DFT results

- InV₂C [P6₃/mmc]: BLYP density of states within about 0.4 eV of the Fermi level 0.710 states/eV per atom
- GaAlAu₄Mg₂ [P6̄m2], periodic 2/2 multilayer: WC (remark: doubtful: differences from other cells or methods may come from unequal k-meshes, smearings or other settings) density of states within about 0.4 eV of the Fermi level 0.219 states/eV per atom
- B2 CoAl [Pm-3m]: PBEsol (remark: doubtful: the average over energy may be far from the value at the Fermi level itself, and can even change the other way) density of states within about 0.4 eV of the Fermi level 0.508 states/eV per atom
- Pd₂Ni₂TiZr [Cmmm], periodic 1/1 multilayer: rSCAN density of states within about 0.4 eV of the Fermi level 0.712 states/eV per atom
- TlAuSc₂ [P4/mmm]: HSE06 density of states within about 0.4 eV of the Fermi level 0.514 states/eV per atom
- Al₃CuTi₂ [P6̄m2]: revTPSS density of states within about 0.4 eV of the Fermi level 0.490 states/eV per atom
- SnCo₄U [F4̄3m]: PBEsol+SOC density of states within about 0.4 eV of the Fermi level 1.434 states/eV per atom
- CdZnBa₄ [P4/nmm], periodic 2/2 multilayer: TASK density of states within about 0.4 eV of the Fermi level 0.829 states/eV per atom
- BiMnNi₆ [Fm3̄m], periodic 1/1 multilayer: HISS density of states within about 0.4 eV of the Fermi level 0.285 states/eV per atom, spin polarisation near the Fermi level -16.92 %, largest spin moment on one atom 4.071 μB
- ScSmAs₂ [R3̄m]: PBEsol density of states within about 0.4 eV of the Fermi level 2.036 states/eV per atom, spin polarisation near the Fermi level 86.96 %, largest spin moment on one atom 5.249 μB
- Cu₄RhTi [F4̄3m]: r2SCAN (remark: doubtful: the average over energy may be far from the value at the Fermi level itself, and can even change the other way) density of states within about 0.4 eV of the Fermi level 0.613 states/eV per atom
- Ga₃Rh₂Ir [P4/mmm]: LDA density of states within about 0.4 eV of the Fermi level 0.422 states/eV per atom
- Pb₃In₃Ir₄ [P2/c], periodic 2/2 multilayer: OFR2 density of states within about 0.4 eV of the Fermi level 0.460 states/eV per atom
- NbMoWAl [P4/mmm], 2 + 2 superlattice: HSE06 density of states within about 0.4 eV of the Fermi level 0.570 states/eV per atom
- PdVTa [P2₁/m], periodic 2/2 multilayer: PBEsol density of states within about 0.4 eV of the Fermi level 0.905 states/eV per atom
- SnCr₃ [P6₃/mmc]: PBEsol density of states within about 0.4 eV of the Fermi level 1.177 states/eV per atom
- Au₂Cd₄Pd [P4̄m2]: PBEsol density of states within about 0.4 eV of the Fermi level 0.335 states/eV per atom
- CoNiCuSn [Pm], 2 + 2 superlattice: r2SCAN density of states within about 0.4 eV of the Fermi level 0.658 states/eV per atom, spin polarisation near the Fermi level -32.53 %, largest spin moment on one atom 1.427 μB
- Ti₂PbBaS₆ [P4/mmm], periodic 1/1 multilayer: TM density of states within about 0.4 eV of the Fermi level 0.255 states/eV per atom
- Au₂TiSc [P2/m], periodic 2/2 multilayer: PBEsol density of states within about 0.4 eV of the Fermi level 0.879 states/eV per atom, spin polarisation near the Fermi level 8.13 %, shear modulus (Hill average) 30.40 GPa, Young's modulus (Hill average) 84.56 GPa, largest spin moment on one atom 0.707 μB, Poisson's ratio (Hill average) 0.391
- Pd₂S [P6₃/mmc]: r2SCAN density of states within about 0.4 eV of the Fermi level 0.522 states/eV per atom, shear modulus (Hill average) 37.32 GPa, Young's modulus (Hill average) 103.1 GPa, elastic constant C11 169.8 GPa, elastic constant C12 123.8 GPa, elastic constant C13 128.7 GPa
- AlPdY₂ [Amm2]: WC density of states within about 0.4 eV of the Fermi level 0.972 states/eV per atom
- RhCuCo₄Ti₂ [P4/mmm], periodic 1/1 multilayer: LDA density of states within about 0.4 eV of the Fermi level 1.140 states/eV per atom, largest spin moment on one atom 0.000 μB
- SnGaLa₆Mg₄ [Cmmm], periodic 2/2 multilayer: r2SCAN density of states within about 0.4 eV of the Fermi level 0.824 states/eV per atom
- VTiN₂ [R3̄m], periodic 4/4 multilayer: PBEsol density of states within about 0.4 eV of the Fermi level 0.626 states/eV per atom
- Zn₂Rh₂Ir₂TiTa [P4̄m2], periodic 1/1 multilayer: SCAN (remark: doubtful: the average over energy may be far from the value at the Fermi level itself, and can even change the other way) density of states within about 0.4 eV of the Fermi level 0.283 states/eV per atom
- ZnAg₄Sr₂Ge₃ [P4̄m2]: LDA density of states within about 0.4 eV of the Fermi level 0.441 states/eV per atom
- Cu3Au-type Ir₃Nb: LDA density of states within about 0.4 eV of the Fermi level 0.427 states/eV per atom
- C54 TiSi2 [Fddd]: HSE06 density of states within about 0.4 eV of the Fermi level 0.275 states/eV per atom
- Mn₃Ti₃O [P3̄1m], periodic 2/2 multilayer: PBEsol density of states within about 0.4 eV of the Fermi level 0.984 states/eV per atom, spin polarisation near the Fermi level -4.08 %, largest spin moment on one atom 2.820 μB
- Nb5V5Cr2 [Pmma], 2 + 2 superlattice: r2SCAN density of states within about 0.4 eV of the Fermi level 1.162 states/eV per atom
- VCoS₃ [P2₁/m]: r2SCAN density of states within about 0.4 eV of the Fermi level 0.467 states/eV per atom